compound  symmetry  functional  net spin moment [μB/atom]
Li3Cu4CoO8  C2/m  r2SCAN+U  0.11